First-principles data

Compound	Space group	Case	Functional	Remark	CBM depth below vacuum [eV]
Cu2SiSeTe2	Cmc21	(010) surface, 10.5 Å film	r²SCAN	-	4.72
KGaPo$_2$	I4/mcm	(101)-oriented surface, 8.2 Å thick	MS1	-	3.36
Ba2ThCu2S5	C2/m	(010) surface, 6.1 Å film	PBEsol	-	3.29
TiSnPtS6	Cm	sheet, 2 layers	r²SCAN+rVV10	doubtful	5.33